Computed values

Task: estimate the N12 result for germanium replacing aluminum (4-fold site) in rhombohedral Al4 Pd1 Si1 in R$\bar{3}$m (1 out of 16).
Answer: density of states N(E) averaged over approximately E$_F$ ± 0.4 eV 0.318 states/eV per atom